Simulation summary

bilayer of H-WSeTe (Se-W-Te from the bottom) in AbA CbC stacking, sites lettered from the bottom, anions in capitals by rev-vdW-DF2 (remark: not checked against measurements; sensitive to the choice of valence shells) → energy relative to AbA BaB stacking 35.77 meV per unit cell, interlayer spacing between the facing atomic planes 3.443 Å